DFT results

When cadmium incorporated on the silicon sublattice in α-quartz silicon dioxide (chemical potentials referenced to the elemental phases) is calculated with r2SCAN with HSE06 band edges + a polaron self-interaction correction (remark: not converged with the cell's size; not checked against measurements), the ΔHf (EF = E_VBM + Eg/2) is 8.79 eV and the most stable charge state with the Fermi level at midgap is -1 e.

We ran PBEsol on h-zirconium ruthenium phosphide (relaxed using the r2SCAN functional) and found that its mean Fermi velocity vF is 2.63 ×10⁵ m/s.

When an O atom (bonded to 2 Si at 1.63 to 1.64 Å with an angle of 125°; 2.8 Å from the defect's centre; 0.6 Å into the amorphous SiO2 from the interface) at a C dangling bond (backed by three Si) with added F (charge 0; 0.2 Å into the 4H-SiC from the interface) in a stack of SiO₂/4H-SiC(112̄0) interface is calculated with HSE06 ΔSCF (remark: atoms' shifts narrowly missed their lab check; one small model of the interface), the ΔEB(O 1s) referenced to the average line position inside the a-SiO₂ layer without the defect is -0.98 eV.

We ran HISS + transition-state theory with r2SCAN prefactors on H_i in a-Ga-Zn-O (Ga:Zn = 5:1) (structure 6, 174 atoms per cell) (remark: a learned potential made the glass; the activation energy is too high, to judge by measurements) and found that its Arrhenius Ea of defect diffusivity D, charge +1, 100–400 °C is 2.11 eV and its log10 D0 (cm²/s), q = +1, 100–400 °C is 0.1.